{"formula": "tetragonal (P42/nmc) Hf0.5Zr0.5O2:Y,F with Y at a cation-site fraction of 12.5% and F at an anion-site fraction of 6.25%", "case": "cell and ions relaxed to zero stress, single Hf14Zr14Y4O60F4 SQS cell", "xc": "r2SCAN+rVV10", "remark": "the tetragonal cell is distorted, and is tetragonal only on average; the cell is held, and may deform if free", "effective polar-mode frequency [1/cm]": 200}
{"formula": "HfO2 in the tetragonal P42/nmc phase with 3.12% yttrium and 3.12% vanadium substitution on the cation sublattice", "case": "cell and ions relaxed to zero stress, single Hf30YVO64 SQS cell", "xc": "r2SCAN+rVV10", "remark": "the tetragonal cell is distorted, and is tetragonal only on average; the cell is held, and may deform if free", "effective polar-mode frequency [1/cm]": 227}